Relaxed structures from a DFT study of Pd on Si's site at the 30° Shockley partial in Si (Fd-3m)

They can include metastable forms and reference structures, such as a clean host or a free molecule. Learned potentials proposed many of the starting structures, and made any amorphous part.

The defect in the dipole's cell (PdSi575), relaxed in r2SCAN:
576
Lattice="20.5541 -18.8822 0.9265 19.5229 18.8822 -0.7957 0 0 15.3992" pbc="T T T"
Si 11.991 9.035 -0.316
Si 27.571 9.812 -0.262
Si 25.385 6.665 -0.165
Si 25.363 9.014 -0.181
Si 14.23 9.818 -0.204
Si 14.253 12.188 -0.188
Si 16.549 3.534 -0.079
Si 23.23 3.528 -0.058
Si 16.498 5.891 -0.148
Si 23.173 5.881 -0.118
Si 18.724 6.669 -0.119
Si 18.705 9.026 -0.138
Si 20.93 9.807 -0.133
Si 20.938 12.164 -0.108
Si 23.158 12.948 -0.133
Si 16.497 12.959 -0.121
Si 16.553 15.319 -0.052
Si 23.193 15.304 -0.07
Si 21.021 2.74 -0.036
Si 18.797 16.108 -0.024
Si 12.378 -0.413 0.142
Si 18.914 -0.398 0.09
Si 14.549 0.389 0.073
Si 21.12 0.387 0.076
Si 12.422 -2.781 0.266
Si 25.777 -2.73 0.272
Si 28.09 -6.647 0.411
Si 10.288 -6.04 0.433
Si 10.284 -3.73 0.435
Si 30.321 -5.816 0.515
Si 30.332 -3.418 0.458
Si 8.05 -6.737 0.555
Si 5.877 -2.776 0.668
Si 32.593 -2.669 0.772
Si 5.951 -0.394 0.844
Si 3.787 0.409 0.934
Si 32.837 -0.285 1.013
Si 39.534 -0.405 1.067
Si 37.337 0.403 1.113
Si 4.065 2.764 1.157
Si 6.333 3.531 1.24
Si 6.377 5.896 1.318
Si 33.116 3.577 1.396
Si 33.123 5.926 1.463
Si 8.626 6.651 1.519
Si 30.961 2.677 1.612
Si 28.707 6.692 1.61
Si 28.692 9.036 1.632
Si 10.874 9.849 1.581
Si 9.185 -0.627 1.715
Si 10.95 2.694 1.681
Si 13.135 5.882 1.682
Si 26.507 5.884 1.747
Si 15.354 9.036 1.734
Si 13.173 3.518 1.765
Si 26.558 3.531 1.809
Si 19.842 5.881 1.815
Si 15.365 6.673 1.76
Si 22.06 6.663 1.807
Si 22.037 9.016 1.788
Si 17.588 9.813 1.782
Si 24.254 9.796 1.752
Si 24.254 12.145 1.773
Si 17.604 12.173 1.806
Si 19.835 12.955 1.824
Si 17.679 2.744 1.868
Si 24.354 2.744 1.868
Si 19.897 3.526 1.876
Si 19.884 15.312 1.892
Si 22.111 16.106 1.878
Si 15.596 -0.401 2.046
Si 22.274 -0.401 1.99
Si 11.244 0.367 2.038
Si 17.802 0.391 2.011
Si 24.479 0.391 1.965
Si 17.966 -16.11 2.082
Si 20.193 -15.316 2.069
Si 20.243 -12.957 2.145
Si 20.178 -3.536 2.119
Si 15.725 -2.755 2.131
Si 22.397 -2.753 2.128
Si 28.978 -0.246 2.126
Si 15.817 -12.173 2.193
Si 22.474 -12.171 2.164
Si 15.817 -9.82 2.223
Si 22.494 -9.809 2.197
Si 18.034 -9.031 2.189
Si 24.728 -9.024 2.246
Si 18.013 -6.677 2.179
Si 24.725 -6.655 2.23
Si 13.57 -5.91 2.241
Si 20.231 -5.891 2.172
Si 13.527 -3.556 2.192
Si 26.937 -3.473 2.236
Si 11.388 -9.074 2.344
Si 26.962 -5.854 2.311
Si 9.17 -2.887 2.326
Si 29.187 -2.632 2.339
Si 29.2 -9.847 2.405
Si 11.375 -6.734 2.368
Si 31.443 -6.649 2.468
Si 6.944 -5.963 2.498
Si 6.962 -3.623 2.542
Pd 31.176 0.467 2.474
Si 33.686 -5.878 2.643
Si 33.722 -3.502 2.704
Si 7.255 0.364 2.693
Si 35.991 -2.763 2.8
Si 2.715 -0.407 2.852
Si 0.525 0.401 2.899
Si 36.177 -0.401 3
Si 33.978 0.437 3.054
Si 7.478 2.706 3.148
Si 34.197 2.789 3.292
Si 32.022 6.692 3.41
Si 9.748 3.434 3.537
Si 29.824 3.599 3.505
Si 9.753 5.827 3.478
Si 29.802 5.94 3.516
Si 11.991 9.036 3.534
Si 11.987 6.653 3.58
Si 14.226 9.828 3.643
Si 27.585 9.799 3.581
Si 14.318 2.737 3.731
Si 27.652 2.752 3.746
Si 16.493 5.886 3.701
Si 23.182 5.88 3.729
Si 18.72 6.667 3.731
Si 25.394 6.669 3.678
Si 18.705 9.025 3.709
Si 25.369 9.018 3.665
Si 20.93 9.807 3.715
Si 14.243 12.202 3.658
Si 20.944 12.165 3.738
Si 23.168 12.949 3.713
Si 16.489 12.964 3.729
Si 21.027 2.741 3.811
Si 16.543 3.528 3.772
Si 23.236 3.527 3.788
Si 16.538 15.324 3.799
Si 23.215 15.307 3.773
Si 18.78 16.11 3.827
Si 18.955 -0.396 3.927
Si 25.492 -0.401 3.947
Si 21.16 0.388 3.913
Si 27.661 0.39 3.937
Si 21.276 -16.114 3.987
Si 16.884 -15.309 4.03
Si 23.518 -15.32 4.015
Si 19.055 -2.751 4.033
Si 12.226 -0.43 4.047
Si 14.439 0.386 3.952
Si 16.917 -12.956 4.103
Si 23.576 -12.961 4.092
Si 19.136 -12.17 4.078
Si 19.145 -9.815 4.111
Si 21.369 -9.033 4.118
Si 21.349 -6.677 4.105
Si 16.9 -5.896 4.105
Si 23.574 -5.898 4.138
Si 16.847 -3.542 4.055
Si 23.525 -3.543 4.076
Si 12.415 -2.777 4.122
Si 25.742 -2.744 4.122
Si 25.818 -12.185 4.16
Si 12.505 -9.853 4.236
Si 25.844 -9.817 4.185
Si 14.709 -9.04 4.159
Si 14.69 -6.688 4.153
Si 28.083 -9.035 4.302
Si 28.091 -6.654 4.261
Si 10.245 -5.921 4.289
Si 10.226 -3.559 4.297
Si 30.341 -3.448 4.313
Si 8.048 -6.735 4.404
Si 30.328 -5.836 4.363
Si 5.919 -2.796 4.509
Si 32.616 -2.72 4.642
Si 6.132 -0.433 4.631
Si 3.925 0.391 4.735
Si 39.459 -0.401 4.924
Si 30.783 0.577 4.9
Si 32.888 -0.378 5.004
Si 37.252 0.402 4.975
Si 4.085 2.755 4.995
Si 6.347 3.52 5.073
Si 33.114 3.601 5.247
Si 6.386 5.889 5.159
Si 33.129 5.938 5.318
Si 30.911 2.843 5.411
Si 8.631 6.649 5.364
Si 10.874 9.845 5.433
Si 10.924 2.68 5.546
Si 13.126 5.872 5.535
Si 28.709 6.68 5.485
Si 28.695 9.026 5.49
Si 13.159 3.503 5.619
Si 26.5 5.896 5.604
Si 15.36 6.666 5.608
Si 15.352 9.032 5.578
Si 22.037 9.015 5.636
Si 17.587 9.809 5.629
Si 24.254 9.793 5.6
Si 24.25 12.142 5.626
Si 17.607 12.169 5.648
Si 17.684 2.746 5.715
Si 24.343 2.744 5.726
Si 19.9 3.527 5.723
Si 26.541 3.548 5.66
Si 19.845 5.882 5.662
Si 22.062 6.662 5.652
Si 19.839 12.954 5.668
Si 19.892 15.312 5.73
Si 22.121 16.107 5.715
Si 28.884 -0.391 5.826
Si 17.827 0.393 5.833
Si 17.947 -16.116 5.941
Si 20.178 -15.321 5.925
Si 15.631 -0.401 5.851
Si 22.234 -0.402 5.877
Si 24.425 0.392 5.868
Si 20.232 -12.963 5.997
Si 15.817 -12.162 6.042
Si 22.462 -12.176 6.017
Si 22.483 -9.818 6.047
Si 18.035 -9.029 6.041
Si 18.011 -6.676 6.033
Si 20.229 -5.892 6.025
Si 13.533 -3.56 6.04
Si 20.174 -3.538 5.972
Si 15.73 -2.756 5.972
Si 22.39 -2.755 5.982
Si 11.093 0.348 5.988
Si 15.819 -9.813 6.075
Si 24.716 -9.039 6.098
Si 24.706 -6.678 6.078
Si 13.575 -5.914 6.082
Si 26.901 -3.527 6.082
Si 11.388 -9.079 6.166
Si 11.379 -6.74 6.167
Si 26.938 -5.889 6.157
Si 29.131 -2.716 6.168
Si 29.201 -9.849 6.254
Si 31.444 -6.654 6.324
Si 9.145 -2.877 6.302
Si 6.938 -5.966 6.35
Si 6.945 -3.628 6.42
Si 33.688 -5.888 6.509
Si 33.728 -3.519 6.583
Si 2.766 -0.404 6.638
Si 7.096 0.393 6.643
Si 35.991 -2.76 6.663
Si 0.568 0.399 6.693
Si 36.142 -0.396 6.907
Si 9.144 -0.624 6.957
Si 33.935 0.428 7.001
Si 7.45 2.724 7.017
Si 34.157 2.786 7.152
Si 9.746 5.832 7.332
Si 32.024 6.714 7.266
Si 9.733 3.443 7.392
Si 29.837 3.557 7.398
Si 29.823 5.91 7.395
Si 11.984 6.652 7.431
Si 11.992 9.032 7.383
Si 27.574 9.805 7.424
Si 16.499 5.892 7.549
Si 25.384 6.67 7.532
Si 25.363 9.017 7.517
Si 14.232 9.814 7.492
Si 14.258 12.182 7.507
Si 14.332 2.738 7.578
Si 27.65 2.765 7.584
Si 16.551 3.534 7.619
Si 23.226 3.53 7.642
Si 23.173 5.882 7.582
Si 18.725 6.669 7.579
Si 18.706 9.025 7.558
Si 20.931 9.806 7.565
Si 20.939 12.163 7.588
Si 23.159 12.947 7.563
Si 16.501 12.955 7.575
Si 16.56 15.314 7.642
Si 23.194 15.303 7.625
Si 27.787 0.417 7.73
Si 21.018 2.741 7.664
Si 18.803 16.107 7.671
Si 21.288 -16.116 7.827
Si 12.381 -0.412 7.842
Si 18.91 -0.398 7.793
Si 25.593 -0.399 7.78
Si 14.553 0.389 7.773
Si 21.112 0.387 7.782
Si 16.859 -15.317 7.887
Si 23.529 -15.325 7.854
Si 23.58 -12.965 7.935
Si 19.129 -12.174 7.93
Si 16.84 -3.538 7.908
Si 23.525 -3.539 7.926
Si 19.048 -2.751 7.886
Si 16.907 -12.96 7.954
Si 25.823 -12.194 8.004
Si 19.143 -9.818 7.961
Si 25.843 -9.825 8.032
Si 14.706 -9.035 8.01
Si 21.367 -9.034 7.969
Si 14.682 -6.685 8.006
Si 21.351 -6.677 7.956
Si 16.892 -5.892 7.957
Si 23.576 -5.896 7.988
Si 12.423 -2.781 7.965
Si 25.748 -2.75 7.971
Si 12.492 -9.822 8.09
Si 28.084 -6.661 8.111
Si 10.289 -6.041 8.13
Si 10.285 -3.731 8.133
Si 28.082 -9.042 8.152
Si 8.052 -6.741 8.247
Si 30.32 -5.839 8.213
Si 30.323 -3.45 8.162
Si 5.879 -2.778 8.365
Si 32.596 -2.714 8.51
Si 5.953 -0.395 8.536
Si 3.789 0.409 8.621
Si 39.554 -0.407 8.746
Si 37.364 0.399 8.788
Si 32.809 -0.37 8.937
Si 4.066 2.763 8.854
Si 6.334 3.529 8.938
Si 6.377 5.895 9.017
Si 33.114 3.61 9.119
Si 33.132 5.948 9.17
Si 8.626 6.649 9.219
Si 28.696 6.721 9.316
Si 28.687 9.056 9.333
Si 10.875 9.842 9.282
Si 9.183 -0.627 9.413
Si 10.95 2.694 9.381
Si 30.907 2.872 9.354
Si 13.135 5.882 9.383
Si 26.502 5.898 9.45
Si 15.356 9.034 9.433
Si 13.173 3.518 9.465
Si 26.544 3.546 9.511
Si 19.843 5.883 9.515
Si 15.366 6.671 9.459
Si 22.061 6.664 9.507
Si 22.038 9.017 9.488
Si 17.59 9.81 9.48
Si 24.255 9.798 9.452
Si 24.254 12.146 9.472
Si 17.608 12.169 9.503
Si 19.838 12.952 9.522
Si 17.68 2.746 9.569
Si 24.347 2.745 9.571
Si 19.898 3.528 9.578
Si 19.891 15.309 9.588
Si 22.116 16.105 9.575
Si 15.599 -0.399 9.749
Si 22.261 -0.4 9.705
Si 28.821 -0.377 9.703
Si 11.243 0.366 9.737
Si 17.804 0.393 9.717
Si 24.46 0.392 9.685
Si 17.967 -16.116 9.779
Si 20.192 -15.319 9.766
Si 20.24 -12.962 9.843
Si 20.176 -3.535 9.821
Si 15.726 -2.753 9.831
Si 22.392 -2.753 9.832
Si 15.821 -12.157 9.896
Si 22.47 -12.178 9.863
Si 15.821 -9.808 9.924
Si 22.486 -9.819 9.896
Si 18.037 -9.026 9.889
Si 24.718 -9.04 9.946
Si 18.014 -6.673 9.88
Si 24.707 -6.678 9.928
Si 13.571 -5.906 9.941
Si 20.231 -5.89 9.873
Si 13.528 -3.553 9.892
Si 26.899 -3.527 9.934
Si 11.387 -9.066 10.044
Si 26.938 -5.89 10.009
Si 9.17 -2.888 10.024
Si 29.123 -2.706 10.019
Si 30.892 0.612 9.96
Si 29.2 -9.85 10.106
Si 11.376 -6.729 10.068
Si 31.449 -6.658 10.168
Si 6.946 -5.968 10.194
Si 6.962 -3.626 10.24
Si 33.7 -5.904 10.349
Si 33.748 -3.541 10.411
Si 7.251 0.363 10.391
Si 36.016 -2.773 10.499
Si 2.731 -0.408 10.542
Si 0.548 0.4 10.583
Si 36.299 -0.417 10.703
Si 34.135 0.388 10.765
Si 7.477 2.705 10.848
Si 34.207 2.766 10.986
Si 32.029 6.717 11.116
Si 9.747 3.434 11.237
Si 29.798 3.714 11.247
Si 9.752 5.827 11.179
Si 29.791 6.021 11.245
Si 11.991 9.035 11.236
Si 11.987 6.653 11.281
Si 14.23 9.818 11.347
Si 27.584 9.803 11.29
Si 14.317 2.737 11.432
Si 27.658 2.771 11.434
Si 16.493 5.887 11.402
Si 23.182 5.882 11.433
Si 18.72 6.668 11.431
Si 25.393 6.674 11.383
Si 18.705 9.025 11.41
Si 25.368 9.023 11.368
Si 20.931 9.808 11.416
Si 14.253 12.187 11.364
Si 20.945 12.165 11.439
Si 23.168 12.949 11.414
Si 16.497 12.954 11.429
Si 21.028 2.743 11.514
Si 16.543 3.528 11.472
Si 23.237 3.528 11.494
Si 16.554 15.312 11.497
Si 23.215 15.307 11.474
Si 18.794 16.106 11.525
Si 18.96 -0.393 11.637
Si 25.535 -0.394 11.649
Si 21.167 0.391 11.63
Si 27.71 0.407 11.606
Si 21.284 -16.114 11.681
Si 16.889 -15.311 11.727
Si 23.524 -15.32 11.713
Si 19.058 -2.748 11.736
Si 12.224 -0.43 11.747
Si 14.437 0.387 11.653
Si 16.92 -12.956 11.8
Si 23.578 -12.96 11.791
Si 19.14 -12.17 11.777
Si 19.147 -9.813 11.81
Si 21.37 -9.031 11.818
Si 21.351 -6.674 11.807
Si 16.904 -5.89 11.806
Si 23.577 -5.895 11.838
Si 16.85 -3.538 11.756
Si 23.527 -3.538 11.778
Si 12.414 -2.776 11.823
Si 25.747 -2.743 11.824
Si 25.82 -12.185 11.86
Si 12.51 -9.834 11.939
Si 25.845 -9.817 11.885
Si 14.714 -9.028 11.86
Si 14.694 -6.679 11.854
Si 28.084 -9.036 12.003
Si 28.093 -6.655 11.959
Si 10.244 -5.918 11.99
Si 10.224 -3.557 11.997
Si 30.346 -3.446 11.999
Si 8.047 -6.732 12.108
Si 30.331 -5.834 12.055
Si 5.92 -2.798 12.209
Si 32.638 -2.734 12.329
Si 6.13 -0.434 12.333
Si 3.921 0.39 12.439
Si 30.957 0.606 12.421
Si 39.526 -0.409 12.623
Si 33.02 -0.403 12.659
Si 37.348 0.402 12.665
Si 4.085 2.756 12.696
Si 6.347 3.521 12.774
Si 33.145 3.614 12.935
Si 6.386 5.89 12.859
Si 33.146 5.95 13.012
Si 30.948 2.858 13.068
Si 8.631 6.651 13.065
Si 10.874 9.852 13.134
Si 10.922 2.68 13.246
Si 13.126 5.872 13.236
Si 28.706 6.699 13.217
Si 28.693 9.041 13.21
Si 13.158 3.503 13.319
Si 26.503 5.897 13.305
Si 15.36 6.665 13.31
Si 15.354 9.029 13.283
Si 22.037 9.016 13.338
Si 17.588 9.808 13.331
Si 24.253 9.795 13.303
Si 24.249 12.143 13.328
Si 17.684 2.747 13.415
Si 24.354 2.745 13.428
Si 19.9 3.529 13.425
Si 26.55 3.548 13.359
Si 19.844 5.883 13.363
Si 22.061 6.664 13.354
Si 17.608 12.168 13.354
Si 19.84 12.953 13.371
Si 19.893 15.311 13.436
Si 22.122 16.107 13.418
Si 29.022 -0.34 13.456
Si 17.824 0.394 13.535
Si 17.971 -16.112 13.631
Si 20.194 -15.314 13.621
Si 15.629 -0.401 13.552
Si 22.275 -0.396 13.586
Si 24.483 0.395 13.583
Si 20.241 -12.956 13.695
Si 15.831 -12.151 13.739
Si 22.47 -12.169 13.716
Si 22.49 -9.81 13.747
Si 18.042 -9.022 13.741
Si 18.017 -6.67 13.734
Si 20.235 -5.886 13.726
Si 13.533 -3.558 13.741
Si 20.181 -3.532 13.673
Si 15.73 -2.755 13.673
Si 22.399 -2.749 13.686
Si 11.089 0.348 13.688
Si 15.826 -9.804 13.774
Si 24.723 -9.028 13.797
Si 24.718 -6.664 13.777
Si 13.575 -5.911 13.783
Si 26.926 -3.503 13.779
Si 11.388 -9.072 13.87
Si 11.378 -6.735 13.869
Si 26.952 -5.871 13.854
Si 29.162 -2.679 13.851
Si 29.202 -9.846 13.955
Si 31.444 -6.643 14.025
Si 9.143 -2.877 14.003
Si 6.937 -5.965 14.054
Si 6.943 -3.626 14.122
Si 33.692 -5.891 14.208
Si 33.737 -3.521 14.273
Si 7.091 0.392 14.347
Si 36.005 -2.766 14.353
Si 2.77 -0.404 14.353
Si 0.574 0.4 14.415
Si 36.242 -0.408 14.57
Si 34.072 0.434 14.603
Si 9.141 -0.624 14.659
Si 7.448 2.723 14.718
Si 34.198 2.793 14.832
Si 9.745 5.833 15.032
Si 32.032 6.71 14.96
Si 9.732 3.443 15.093
Si 29.888 3.493 15.095
Si 29.846 5.873 15.099
Si 11.983 6.654 15.131
Si 14.33 2.737 15.278
Si 27.676 2.767 15.274
Si 27.95 0.438 15.447
Si 21.291 -16.114 15.529
Si 25.703 -0.379 15.491
Si 16.888 -15.305 15.576
Si 23.532 -15.322 15.555
Si 23.583 -12.962 15.635
Si 19.14 -12.166 15.629
Si 16.84 -3.538 15.607
Si 23.546 -3.524 15.626
Si 19.048 -2.751 15.585
Si 16.92 -12.951 15.65
Si 25.825 -12.189 15.705
Si 19.151 -9.81 15.661
Si 25.848 -9.818 15.732
Si 14.707 -9.037 15.71
Si 21.375 -9.024 15.669
Si 14.682 -6.686 15.706
Si 21.362 -6.667 15.657
Si 16.892 -5.892 15.657
Si 23.59 -5.882 15.688
Si 12.494 -9.825 15.789
Si 28.085 -9.031 15.853
